Calculated properties

With r2SCAN, we obtain for Zr4C3Bi (space group P63/mmc) a formation enthalpy of -0.89 eV atom⁻¹.